DFT results

PBEsol run on Co3 Pt1 (Pm-3m, #221), -1.6% isotropic strain within the (110) plane finished: average in-plane normal stress (+ tensile, − compressive) = -8.102 GPa
HSE06 run on Ba6 O8 Sn1 (Fm-3m, #225), +3% isotropic strain within the (001) plane (remark: doubtful: two programs disagree under PBEsol) finished: strain energy E_s = 14.73 meV atom⁻¹
AM05 run on Mo1 N4 W1 Zn2 (P-6m2, #187) (remark: doubtful: the gap is so narrow that the bands may be inverted) finished: directionally averaged hole effective mass (harmonic mean) = 0.734 m₀
HSE06 run on In7PBi4Sb2 (R3m) finished: calculated band-gap energy = 0.00 eV
SevenNet-l3i5 (machine-learned potential) run on Cu3 Mn1 (Pm-3m, #221) (remark: not the ground state) finished: Hill shear modulus = 39.98 GPa, Hill-averaged Young's modulus = 108.8 GPa, C11 = 157.4 GPa, C12 = 116.3 GPa, C44 = 62.29 GPa, ν (Hill average) = 0.360
optB86b-vdW run on C13H10N4O5 (C2, #5), P = 1 GPa finished: calculated band-gap energy = 1.74 eV
HSE06 run on Ir4 Mg2 Si4 Sr1 (I-42m, #121) finished: calculated band-gap energy = 0.00 eV
EAM (force field) run on NiPd (Pmma), at 9 GPa finished: volume = 12.5 Å³/atom
LAK run on Na1 O3 Ru1 (R-3m, #166) finished: calculated band-gap energy = 0.00 eV
PBEsol run on cuprous cyanide (CuCN) (P6mm, #183), -1.2% isotropic strain within the (11-20) plane (remark: doubtful) finished: CBM effective mass = 0.28 m₀
PBEsol run on Au1 O2 Y1 (P63/mmc, #194), +1% isotropic strain within the (0001) plane finished: volume = 16.4 Å³/atom
SCAN0 run on Cd4 Se5 Zn1 (I-4, #82) finished: calculated lowest direct band-gap energy E_dir = 2.411 eV
PET-OMAD-S+D3(BJ) (machine-learned potential) run on Ga1 In2 N3 (P-4m2, #115) finished: volume = 13.8 Å³/atom
r2SCAN run on Ag1 Mg4 Pd2 Rh1 (R-3m, #166), +3% isotropic strain within the (11-20) plane finished: DOS near E_F (about ±0.2 eV) = 0.397 states/eV per atom, strain energy E_s = 13.56 meV atom⁻¹, average in-plane normal stress (+ tensile, − compressive) = 4.277 GPa
PBEsol run on Cu3 Lu3 S5 Se1 (P31m, #157) finished: directionally averaged hole effective mass (harmonic mean) = 0.383 m₀
r2SCAN run on Co1 Hf1 Ir1 Zr1 (F-43m, #216) (remark: not the ground state) finished: incompressibility = 177 GPa
PBEsol run on I6 K2 Ta1 (Fm-3m, #225) finished: E_f = -1.06 eV atom⁻¹
HSE06 run on Ba2 Ir1 Nb1 O6 (Fm-3m, #225) finished: E_f = -2.52 eV atom⁻¹
r2SCAN run on Co1 Ir3 (Pm-3m, #221) finished: C44 = 238.7 GPa, ν (Hill average) = 0.258, longitudinal wave speed c_L in a polycrystal = 5.602 km s⁻¹, transverse elastic wave velocity in the polycrystal = 3.200 km s⁻¹, Debye temperature from elastic constants = 446.0 K
Stillinger-Weber (force field) run on Cd4 S1 Se1 Te2 (Aem2, #39) finished: incompressibility = 49 GPa
rev-vdW-DF2 run on scandium tantalate (ScTaO4) (P21, #4), +4.5% [100]/[010] shear strain finished: CBM effective mass = 2.12 m₀
BEEF-vdW run on Cu4 Fe1 S5 (I-4, #82) finished: volume = 18.2 Å³/atom
PET-MAD-S 1.6 (machine-learned potential) run on Ca1 In2 Sb1 (P4/mmm, #123) finished: Hill shear modulus = 17.12 GPa, Hill-averaged Young's modulus = 44.84 GPa, C11 = 69.22 GPa, C12 = 32.59 GPa, C13 = 24.79 GPa, C33 = 54.41 GPa
OFR2 run on ScPtCuSn (F-43m) (remark: doubtful: it includes the strain energy of another functional's geometry) finished: E_f = -0.68 eV atom⁻¹
PBEsol+DMFT run on Co6 Ga4 Mn1 Os1 (I4/mmm, #139) finished: calculated band-gap energy = 0.00 eV
mBEEF run on SrMg2Sb2O8 (R-3) (remark: doubtful: it includes the strain energy of another functional's geometry) finished: E_f = -2.21 eV atom⁻¹
LDA run on Ga1 Ni1 W1 (Cmmm, #65) (remark: doubtful: the average over energy may be far from the value at the Fermi level itself, and can even change the other way) finished: DOS near E_F (about ±0.2 eV) = 0.620 states/eV per atom
PBEsol+DMFT run on Co3 Cr1 V4 (P4/mmm, #123), +1% isotropic strain within the (001) plane finished: calculated band-gap energy = 0.00 eV
PBEsol run on Co4 Fe1 V3 (I4/mmm, #139), P = 7.5 GPa finished: DOS near E_F (about ±0.4 eV) = 1.080 states/eV per atom, largest single-site spin moment (m_max) = 1.038 μ_B
GFN1-xTB (tight binding) run on Al1 As3 B4 P2 (Fmm2, #42) (remark: doubtful: it relaxed to a cell whose proportions differ from the given one's by over 8%) finished: calculated band-gap energy = 0.00 eV
MGGAC run on Al1 In4 P4 Sb1 (Imm2, #44), P = 1 GPa finished: calculated band-gap energy = 1.40 eV
LDA run on Tl6 Zr1 (Fm-3m, #225), same cell size and shape as ZrIn6 (remark: doubtful) finished: DOS near E_F (about ±0.2 eV) = 0.424 states/eV per atom